Simulation summary

According to DFT (PBE), LiCNS (space group P6$_{3}$mc) (remark: doubtful) has an electron effective mass m* of 0.95 m_0.
According to DFT-LDA, ordered PbSe$_{0.2}$Te$_{0.8}$ (space group R$\bar{3}$m) (remark: doubtful) has an electron effective mass m* of 0.11 m_0.
According to r2SCAN+rVV10, CsLiCdF$_{4}$ (space group P4/mmm) has an electron effective mass m* of 0.57 m_0.
According to PW91, Li2TaSbO6 (space group R3) has an electron effective mass m* of 0.68 m_0.
At the DFT (r2SCAN) level, W2SSe3 (space group Pmn21) (-0.75% biaxial strain in the (001) plane) (remark: doubtful) shows an electron effective mass m* of 0.44 m_0.
According to DFT (PBEsol), MgZnW$_{2}$O$_{8}$ (space group P2) (under biaxial strain of +2% in the (001) plane) has an electron effective mass m* of 1.43 m_0.
According to DFT (PBE), In$_{2}$GaAl$_{3}$N$_{6}$ (space group P3m1) has an electron effective mass m* of 0.17 m_0.
According to revPBE, LaYAl$_{2}$O$_{6}$ (space group R32) (-1.2% [0001] uniaxial strain) has an electron effective mass m* of 1.36 m_0.
At the DFT (PBE) level, TaNbO$_{5}$ (space group Pmc2$_{1}$) (under biaxial strain of +1.5% in the (010) plane) (remark: doubtful) shows an electron effective mass m* of 1.10 m_0.
According to GLLB-SC, a two-dimensional (2D) nanosheet of InS (in the InSe lattice) has an electron effective mass m* of 0.65 m_0.
According to DFT (r2SCAN), CsKH$_{6}$SnO$_{6}$ (space group R3) (under biaxial strain of +3% in the (0001) plane) has an electron effective mass m* of 0.43 m_0.
According to DFT (PBEsol), InGaS$_{3}$ (space group R32) (under biaxial strain of +0.8% in the (0001) plane) has an electron effective mass m* of 0.06 m_0.
According to GFN1-xTB (tight binding), ZrSi$_{7}$C$_{8}$ (space group P3m1) has an electron effective mass m* of 4.36 m_0.
According to PBEsol+U, ordered Mg$_{0.5}$Zn$_{0.5}$Se (space group P3m1) has an electron effective mass m* of 0.13 m_0.
According to DFT (PBEsol), vacancy-ordered double perovskite Cs$_{2}$SnCl$_{6}$ (space group Fm$\bar{3}$m) (+2.4% [001] uniaxial strain) has an electron effective mass m* of 0.56 m_0.
At the RPBE level, emplectite (CuBiS$_{2}$) ((001) in-plane biaxial strain of +3.6%, no out-of-plane cell relaxation) shows an electron effective mass m* of 0.44 m_0.
At the DFT (PBEsol) level, CsBr (space group Fm$\bar{3}$m) (in the CsCl lattice) shows an electron effective mass m* of 0.34 m_0.
At the DFT (PBEsol) level, AlIn$_{2}$GaO$_{6}$ (space group R3) shows an electron effective mass m* of 0.22 m_0.
According to LAK, ordered Sn$_{0.25}$Ge$_{0.75}$S (space group Pm) has an electron effective mass m* of 0.27 m_0.
According to vdW-DF-C09, ScTaO$_{4}$ (space group Pc) (at a pressure of 6 GPa) has an electron effective mass m* of 1.64 m_0.
According to rVV10, GeBi2S2Te2 (space group R3m) has an electron effective mass m* of 0.17 m_0.
According to DFT (PBEsol), Li2SrSiO4 (space group P3121) (+1.12% shear strain between [11-20] and [1-100]) has an electron effective mass m* of 0.60 m_0.
At the BLYP level, CuV$_{2}$O$_{6}$ (space group C2/m) (remark: doubtful) shows an electron effective mass m* of 5.21 m_0.
At the mBJ level, MgSiO$_{3}$ perovskite (+1.5% strain along [100], no Poisson relaxation) shows an electron effective mass m* of 0.50 m_0.